First-principles data

crystal	case	method	result
gaseous WClBr2	name: dibromochlorotungsten	ωB97M-V without VV10//ωB97X-D3(BJ)	dipole moment 0.13 D
gaseous PH2Br	name: bromophosphine	ωB97M-V without VV10//ωB97X-D3(BJ)	dipole moment 1.42 D; mean static electronic polarizability 7.50 Å³